Calculated properties

Calculations on the Ti_Hf-Mg_Hf complex in monoclinic HfO2 [No. 14] with r²SCAN (remark: Mg_Hf–Ti_Hf(-4) may not be converged) yield a complex binding energy (Mg_Hf[-2] + Ti_Hf[-2] -> (Mg_Hf–Ti_Hf)[-4], energy released on pairing) of -0.68 eV.